With optB88-vdW, we obtain for hexagonal Ba₃B₂Ti₃O₁₂ (space group P6̄2m) (-0.8% biaxial strain in the (0001) plane) a theoretical direct band gap of 2.595 eV.
With PET-OMAD-S (machine-learned potential), we obtain for tetragonal Sr-Zr-Pd compound SrZrPd₂ (space group P4/mmm) (-1.5% biaxial strain in the (001) plane) (remark: without LO-TO splitting) a highest-frequency Γ mode without LO–TO splitting of 178 cm^-1.
With LAK, we obtain for L12 Fe₃Ga a magnetization M of 1.9 μB/atom.
Calculations on tetragonal manganese indium germanide Mn₂InGe (space group I4mm) with PBEsol yield a formation energy from the elements of 0.0 eV atom⁻¹.
With r2SCAN, we obtain for Ni6Ge2Si (space group P-62m) (remark: doubtful: it includes the strain energy of another functional's geometry) a formation energy from the elements of -0.4 eV atom⁻¹.
Calculations on tetragonal Sr-Ag-Bi compound SrAgBi (space group I4₁md) (at 2 GPa) with HSE06 yield a DOS within ~0.2 eV of EF of 0.120 states/eV per atom.
With r2SCAN, we obtain for tetragonal Zr-Zn-Al compound ZrZnAl₂ (space group P4/mmm) a density of 5.230 g/cm³, a mean nearest-neighbour (NN) spacing of 2.864 Å, a unit-cell parameter a of 4.075 Å, a lattice constant c of 4.027 Å and an avg. NN distance at the Zn site (12 neighbors) of 2.870 Å.
With vdW-DF2, we obtain for Tl2PtF6 (space group Fm-3m) a formation energy from the elements of -2.0 eV atom⁻¹.